Computed values

amorphous In-Ga-Zn oxide (In:Ga:Zn = 2:1:1), In atom (bonded to 6 O; 2.61 Å from the defect) at interstitial H (charge +1; as a hydroxyl; nearest metals In at 2.6 Å, Ga at 2.6 Å, In at 2.6 Å, Ga at 2.6 Å and In at 2.9 Å) by LAK on r²SCAN geometries (remark: such values missed their lab check, which had only other elements; a learned potential made the glass; includes a lasting rearrangement of the glass) => quadrupole coupling C_Q of ¹¹⁵In -107 MHz
low-density amorphous InGaZnO4 (4.75 g/cm³), In atom (bonded to 4 O at 2.00 to 2.12 Å), quenched structure 6, no defects by DFT-r2SCAN (remark: such values missed their lab check, which had only other elements; a learned potential made the glass) => quadrupole coupling C_Q of ¹¹⁵In -250 MHz, field-gradient asymmetry η 0.78